Simulation summary

We ran PBEsol on HSE06 geometries on a defect pair of substitutional S on the N site and substitutional O on the N site in w-aluminum nitride (charge +1, spin 1/2, about C1 symmetry, nucleus: Al with 4 N at 1.87 to 1.89 Å, 5.01 Å from the atom with the most spin) (remark: this charge is never the stable one; the isotropic part lacks core polarization) and found that its isotropic ²⁷Al hyperfine coupling a is 36.9 MHz and its axial ²⁷Al hyperfine coupling b (A∥ = a + 2b) is 1.67 MHz.